Calculations on conduction-band electrons in CaGeO3 (C2/c) with HSE06 with spin–orbit coupling yield a Seebeck coefficient S at T = 900 K and doping concentration 1e+18 cm⁻³ of -531 μV K⁻¹, a Seebeck coefficient S at T = 900 K and doping concentration 1e+19 cm⁻³ of -334 μV K⁻¹ and a Seebeck coefficient S at T = 900 K and doping concentration 1e+20 cm⁻³ of -153 μV K⁻¹.